Calculated properties

With DFT (PBEsol), we obtain for CuScO2 [R-3m] (on the lattice of CuInO2) (remark: doubtful) a hole mass (harmonic mean over directions) of 1.035 m_e. With DFT (r2SCAN), we obtain for alpha-quartz-type BeF$_2$ (remark: doubtful) a hole mass (harmonic mean over directions) of 6.238 m_e.